## amorphous Ga-Zn-O with Ga:Zn = 5:1, Zn atom (neighbours O at 1.98, 2.02, 2.16 and 2.18 Å; H at 1.68 Å; nearest metal Ga at 2.75 Å; 1.68 Å from the defect) at interstitial H (charge -1; as H on metal; nearest metals Zn at 1.7 Å, Ga at 1.7 Å, Zn at 2.8 Å, Ga at 3.1 Å and Ga at 3.1 Å)
HSE06 on r²SCAN geometries results
remark: such values missed their lab check; a learned potential made the glass; usually not the lowest form at this charge
C_Q(⁶⁷Zn): 20.3 MHz
asymmetry parameter η of the electric field gradient tensor: 0.34

## hexagonal titanium (Ti) (space group P6_3/mmc, No. 194), free-standing 0.45 nm thick (10-11) film, 4 atomic layers thick, outermost Ti layer on each side 0.37 Å from the subsurface layer before relaxation
PBEsol on rescaled r²SCAN geometries results
remark: not checked against measurements
energy ΔE above the bulk crystalline phase (T = 0 K): 0.900 eV atom⁻¹
excess energy per unit nominal surface area at 0 K: 1.90 J/m²

## monoclinic hafnia (space group P2_1/c, No. 14), complex of N on the O site and Ba on the Hf site, charge -1, on the O site with 3 Hf at 2.04 to 2.14 Å, atom: N with 1 O at 1.50 Å, 3 Hf at 2.06 to 2.50 Å and 1 Ba at 2.66 Å, part of the defect
r²SCAN ΔSCF results
remark: such values missed their lab check
N 1s core-level shift with respect to N_O in the -1 charge state: 2.60 eV
initial-state N 1s binding-energy shift with respect to the N_O defect with charge -1: 2.24 eV
final-state component of the N 1s CLS (vs. N_O with q = -1): 0.36 eV

## amorphous In-Ga-Zn-O (In:Ga:Zn = 10:1:1), In atom (bonded to 5 O and 1 H; to 6 O without the defect; 2.12 Å from the defect) at an O vacancy with one H 3.1 Å away (charge -1; as H on metal; the missing O was bonded to 4 In; the metals nearest to the vacant site are In at 1.7 Å, In at 1.9 Å, In at 2.2 Å, In at 3.1 Å and In at 3.7 Å)
LAK on r²SCAN geometries results
remark: such values missed their lab check, which had only other elements; a learned potential made the glass; it may ionize in a larger cell; metals trap two of the electrons, and in HSE06 such forms are almost never as stable as charge +1
¹¹⁵In quadrupole coupling C_Q (eQV_zz/h): -155 MHz

## bare Ru(0001) slab, Si atom (bonded to 3 O and C) of intact adsorbed (3-aminopropyl)triethoxysilane, surface coverage 0.63 nm⁻²
r²SCAN ΔSCF on r²SCAN+rVV10 geometries results
remark: not checked against measurements
core-level Si 2p3/2 binding-energy shift (relative to Si bonded to 3 O and C in gaseous APTES, after adding the adsorbate-free surface's work function): 0.92 eV
initial-state part of the Si 2p3/2 shift (relative to Si bonded to 3 O and C in gaseous APTES, after adding the adsorbate-free surface's work function): 2.79 eV
final-state (screening) part of the Si 2p3/2 shift (relative to Si bonded to 3 O and C in gaseous APTES, after adding the adsorbate-free surface's work function): -1.87 eV

## the reaction CH3CH2CH* → CH3CH2C* + H* on Ir(100)
optB88-vdW//rev-vdW-DF2 results
remark: not checked against measurements
energy of reaction with all species adsorbed separately: -0.70 eV

## interstitial H in amorphous In2O3 (in cells of 150 atoms), 150-atom sample no. 3
r²SCAN + transition-state theory results
remark: a learned potential made the glass; not checked against measurements
isotope ratio of diffusion coefficients DH/DD at T = 100 °C: 2.4
isotope ratio of diffusion coefficients DH/DD at T = 200 °C: 1.9
isotope ratio of diffusion coefficients DH/DD at T = 300 °C: 1.6
isotope ratio of diffusion coefficients DH/DD at T = 400 °C: 1.5

## TiN(100) with each replaced N exchanged for 3 F, 5.6 per nm², starting from the bare surface, recoil ejection of F from the surface, outward normal impulse on the fluorine atom, bound to the surface via 3 titanium neighbors and recessed 2.81 Å from the highest atom, recoil energy 10.77 eV, one trajectory in a 0.71 nm² cell at 0 K
r²SCAN molecular dynamics results
local moment μ_F (within atomic spheres, t = 47.58 fs): 0.00 μ_B
local moment μ_F (within atomic spheres, t = 56.26 fs): 0.24 μ_B
local moment μ_F (within atomic spheres, t = 67.34 fs): 0.30 μ_B
local moment μ_F (within atomic spheres, t = 77.07 fs): 0.34 μ_B
local moment μ_F (within atomic spheres, t = 89.36 fs): 0.38 μ_B